Simulation summary

- W4S3Se4Te [#8]: rev-vdW-DF2 enthalpy of formation -0.63 eV per atom
- ScZrGa2Ge2(010) surface [#38], d_slab = 3.9 Å: r2SCAN meta-GGA WF 4.12 eV
- MnZnS2 [#8], V_Zn^0, vs. pure elements, 32 atoms/cell: MACE-MPA-0 (machine-learned potential) E_form 2.14 eV
- InGaBi2(001) surface [#115], d_slab = 9.5 Å: DFT-LDA surface formation energy 0.36 J m⁻²
- Cs2SBr3I3 [#160]: DFT-LDA directionally averaged hole effective mass (harmonic mean) 0.853 m_0
- MgZn4S4O [#44]: HSE03 calculated Eg 2.61 eV
- LiAg2Ga(110) surface [#225], d_slab = 8.8 Å: DFT (PBE) (remark: doubtful) mean density of states in a window of roughly ±0.2 eV centred on EF 0.249 states/eV per atom
- NiCuAl2 [#123]: r2SCAN meta-GGA mean density of states in a window of roughly ±0.4 eV centred on EF 0.227 states/eV per atom